DFT results

With PET-OMat-S (machine-learned potential), we obtain for the (100) surface of CoPd (Pmmn) (5.3 Å film) a surface energy of 1.77 J/m2. Calculations on the (010) surface of Ir2Se3 (iridium(III) selenide) (Pbcn) (12.6 Å slab) with PBE (remark: doubtful: it includes the strain energy of another functional's geometry) yield a surface energy of 1.08 J/m2. Calculations on the (110) surface of ZrSiO4 (zirconium silicate) (F-43m) (8.8 Å slab) with r2SCAN (remark: doubtful: it includes the strain energy of another functional's geometry) yield a surface energy of 1.55 J/m2. With PBEsol, we obtain for the (110) surface of bcc tungsten (6.7 Å slab) a surface energy of 3.68 J/m2. Experimentally, W (bcc, Im-3m) has a mean surface energy of 2.8 J/m².